Crystal; Case; Method; Remark; Ga 2p3/2 chemical shift referenced to the substrate's own Ga 2p3/2 line [eV]; Ga 2p3/2 BE shift from the substrate line (initial-state part only) [eV]; Ga 2p3/2 final-state shift vs. the substrate line [eV]
amorphous InGaZnO4 with 6.9 OH groups/nm²; "surface Ga atom (bonded to 3 O, and to C of the adsorbate; 1.1 Å below the adsorbate-free surface's top heavy atom) beside intact adsorbed C2H4, coverage 0.86 per nm²"; r2SCAN ΔSCF on r2SCAN+rVV10 geometries; "its lab check passed, but had no case like this; one small patch, and a learned potential made the glass; the surface is metastable, as it has a lower form; a bond of the surface opens"; 0.05; -0.10; 0.15